Calculated properties

Compound	Space group	Case	Theory	Remark	Result
cubic ZrCu₂Zn intermetallic	Fm3̄m	Zr_Zn⁰ defect, 32-atom cell	r2SCAN meta-GGA	-	mean outward shift of the defect site's first shell of neighbours 0.028 Å; largest shift of a host atom 0.073 Å
monoclinic Rh₄Co intermetallic	C2/m	(100) slab, 11.4 Å film	r2SCAN meta-GGA	-	density of states within about 0.2 eV of the Fermi level 1.400 states/eV per atom; spin polarisation near the Fermi level -6.85 %; largest spin moment on one atom 2.180 μB
cubic YbNi₄Cd intermetallic	F4̄3m	Fe_Ni defect, 1 in 16	DFT (PBEsol)	-	spin polarisation near the Fermi level -24.86 %; largest spin moment on one atom 2.515 μB
monoclinic Mg₂Cd₃Zn₃S₈ (magnesium cadmium zinc sulfide)	Pm	V_Cd⁰ defect (site 2 of 3), 32-atom cell, from the pure elements	r2SCAN+SOC	doubtful: it includes the strain energy of another functional's geometry	formation energy 4.58 eV
monoclinic ZrSnS₂Se₂	C2/m	-	vdW-DF2	-	calculated gap between filled and empty levels 0.000 eV
hexagonal Zr₅Sn₃P (zirconium tin phosphide)	P6₃/mcm	Bi_P defect, 1 in 4	SG4	doubtful: it includes the strain energy of another functional's geometry	substitution energy 3.39 eV
Na5PO4Te	P4/nmm	-	r2SCAN meta-GGA	-	volume 18.9 Å³/atom
trigonal TiMo₂Se₆ (titanium molybdenum selenide)	P3m1	As_Se defect (site 6 of 6), 1 in 24	HSE06 hybrid DFT	-	density of states within about 0.4 eV of the Fermi level 0.177 states/eV per atom
K2HgCl4	C2/m	(001) surface, 6.9 Å film	HSE06 hybrid DFT	-	ionization potential 6.86 eV
rhombohedral LaY₂ScIn₄ intermetallic	R3̄m	(112̄0) slab, 13.1 Å film	r2SCAN+SOC	-	calculated band gap 0.00 eV
tetragonal SrRuCoAs₂ (strontium ruthenium cobalt arsenide)	I4̄m2	K_Sr defect, 1 in 5	AM05	doubtful: it includes the strain energy of another functional's geometry	substitution energy 1.27 eV
rhombohedral Zn₂Cr₃AlSe₈ (zinc chromium aluminum selenide)	R3̄m	Zn_Cr⁰ defect, 28-atom cell, from the pure elements	PET-OMat-S (machine-learned potential)	-	formation energy 0.82 eV